With r²SCAN on HSE06 geometries, we obtain for the In_Ga-Be_Ga associate in monoclinic gallium oxide (charge 0, spin 1/2, on the Ga site with 4 O at a mean 1.84 Å and the Ga site with 6 O at a mean 2.00 Å, about C1 symmetry, nucleus: Ga with 4 O at 1.83 to 1.87 Å, 3.15 Å from the atom with the most spin) a ⁶⁹Ga quadrupolar coupling constant CQ of 20.6 MHz and a ∫(ρ↑ − ρ↓) dV over the atom's Voronoi cell of -0.001 electrons. With PBEsol on HSE06 geometries, we obtain for Fe on Ga's site next to Si on Ga's site in wurtzite GaN (space group P63mc) (charge +1, spin 5/2, about C1 symmetry, nucleus: Ga with 4 N at 1.94 to 1.96 Å, 3.18 Å from the atom with the most spin) a ⁶⁹Ga quadrupolar coupling constant CQ of 5.82 MHz and a ∫(ρ↑ − ρ↓) dV over the atom's Voronoi cell of 0.014 electrons.